Calculated properties

berndtite (SnS₂) (P3̄m1, #164)
functional: r²SCAN+rVV10
D_calc: 4.39 g cm⁻³
formation energy ΔEcp relative to the most competing phases: -86 meV atom⁻¹
cohesive energy of the solid: 3.73 eV per atom
experiment: density = 4.5 g/cm³ (288 to 298 K), cohesive energy = 3.49 eV per atom (heats of formation)

As₄Se₂S₃ (C2/c, #15)
functional: r²SCAN+D4
D_calc: 3.94 g cm⁻³
formation energy ΔEcp relative to the most competing phases: 92 meV atom⁻¹

PdSbO₄ (I4₁md, #109)
functional: r2SCAN
D_calc: 6.99 g cm⁻³
formation energy ΔEcp relative to the most competing phases: -4 meV atom⁻¹
cohesive energy of the solid: 4.05 eV per atom
DOS at EF: 0.12 per eV per atom

arsenolite (As₄O₆)
functional: r2SCAN
D_calc: 3.72 g cm⁻³
cohesive energy of the solid: 4.11 eV per atom
experiment: density = 3.87 g/cm³ (arsenolite, 298 K, X-ray density), cohesive energy = 4.1007 eV per atom (arsenolite, 0 K)

CaCuGa (C2/m)
functional: r2SCAN
D_calc: 4.92 g cm⁻³
formation energy ΔEcp relative to the most competing phases: 23 meV atom⁻¹
cohesive energy of the solid: 3.31 eV per atom
DOS at EF: 0.43 per eV per atom

Sr₇Ag₈Sn(AsO₄)₈ (P1, #1)
functional: HSE06
D_calc: 5.29 g cm⁻³
formation energy ΔEcp relative to the most competing phases: 53 meV atom⁻¹

Ba3Ru2O7 (I4/mmm)
functional: r²SCAN+U
D_calc: 6.98 g cm⁻³
formation energy ΔEcp relative to the most competing phases: 22 meV atom⁻¹
DOS at EF: 0.17 per eV per atom

intermetallic Y₂AgZn₁₆ (R3m, #160)
functional: r2SCAN
D_calc: 7.45 g cm⁻³
formation energy ΔEcp relative to the most competing phases: 0 meV atom⁻¹
cohesive energy of the solid: 2.10 eV per atom
DOS at EF: 0.27 per eV per atom

LiAg11V12F72 (C2/m)
functional: r2SCAN
D_calc: 3.71 g cm⁻³
formation energy ΔEcp relative to the most competing phases: 11 meV atom⁻¹
cohesive energy of the solid: 4.17 eV per atom

rubidium thallium vanadium oxide (Rb₂Tl₂V₂O₇) (P3̄m1, #164)
functional: r²SCAN+U
D_calc: 5.40 g cm⁻³
formation energy ΔEcp relative to the most competing phases: -28 meV atom⁻¹

intermetallic Ca₃Ni₂Al₉ (Immm, #71)
functional: r²SCAN+rVV10
D_calc: 3.08 g cm⁻³
formation energy ΔEcp relative to the most competing phases: 115 meV atom⁻¹
cohesive energy of the solid: 3.93 eV per atom
DOS at EF: 0.38 per eV per atom

manganese tin bromide (MnSn₂Br₆) (C2/m, #12)
functional: r²SCAN+rVV10
D_calc: 4.83 g cm⁻³
formation energy ΔEcp relative to the most competing phases: 12 meV atom⁻¹
cohesive energy of the solid: 3.07 eV per atom

ZrSeS (P3m1, #156)
functional: r²SCAN+D4
D_calc: 4.54 g cm⁻³
formation energy ΔEcp relative to the most competing phases: 0 meV atom⁻¹

lead magnesium tin telluride (Pb₇MgSn₂₄Te₃₂) (R3m, #160)
functional: HSEsol
D_calc: 6.94 g cm⁻³
formation energy ΔEcp relative to the most competing phases: 5 meV atom⁻¹

barium silicide (Ba₂Si) (Pnma, #62)
functional: r2SCAN
D_calc: 4.34 g cm⁻³
formation energy ΔEcp relative to the most competing phases: -41 meV atom⁻¹
cohesive energy of the solid: 3.36 eV per atom

intermetallic Ir₄BeGa₃ (P4/mmm, #123)
functional: r2SCAN
D_calc: 15.66 g cm⁻³
formation energy ΔEcp relative to the most competing phases: 1 meV atom⁻¹
cohesive energy of the solid: 5.60 eV per atom
DOS at EF: 0.15 per eV per atom

zinc-blende InP (F-43m)
functional: r²SCAN+rVV10
D_calc: 4.75 g cm⁻³
formation energy ΔEcp relative to the most competing phases: -251 meV atom⁻¹
cohesive energy of the solid: 3.45 eV per atom
experiment: density = 4.81 g/cm³ (cubic, 300 K), cohesive energy = 3.36 eV per atom (zincblende)

scandium platinum silicide (Sc₂PtSi₃) (P2₁/m, #11)
functional: r2SCAN
D_calc: 6.31 g cm⁻³
formation energy ΔEcp relative to the most competing phases: 72 meV atom⁻¹
cohesive energy of the solid: 5.49 eV per atom
DOS at EF: 0.35 per eV per atom

intermetallic Ta₂Mo₃ (I4/mmm, #139)
functional: r2SCAN
D_calc: 13.13 g cm⁻³
formation energy ΔEcp relative to the most competing phases: -4 meV atom⁻¹
cohesive energy of the solid: 6.76 eV per atom
DOS at EF: 0.55 per eV per atom

NH₄(HF)₃F (R3c, #161)
functional: r²SCAN+rVV10
D_calc: 1.66 g cm⁻³
formation energy ΔEcp relative to the most competing phases: -8 meV atom⁻¹
cohesive energy of the solid: 3.41 eV per atom

Sc₁₀As₃Se₃ (P6̄2m, #189)
functional: r2SCAN
D_calc: 4.90 g cm⁻³
formation energy ΔEcp relative to the most competing phases: 105 meV atom⁻¹
cohesive energy of the solid: 4.75 eV per atom
DOS at EF: 0.47 per eV per atom

Pb6SiO8 (F-43m)
functional: r2SCAN
D_calc: 7.70 g cm⁻³
formation energy ΔEcp relative to the most competing phases: 20 meV atom⁻¹
cohesive energy of the solid: 4.56 eV per atom

pyrochlore Ce₂Nd₂O₇
functional: HSE06
D_calc: 6.73 g cm⁻³
formation energy ΔEcp relative to the most competing phases: 51 meV atom⁻¹

Zn2Ge2SbP3 (C2)
functional: r²SCAN+rVV10
D_calc: 4.72 g cm⁻³
formation energy ΔEcp relative to the most competing phases: 43 meV atom⁻¹
cohesive energy of the solid: 3.29 eV per atom